formula & space group & system & theory & remark & ΔE_sub [eV] \\
\hline
Ga2Se2SrTe2 & #66 & selenium-site iodine (I_Se), 1 in every 8 substituted & hybrid DFT (HSE06) & doubtful: it includes the strain energy of another functional's geometry & 1.32 \\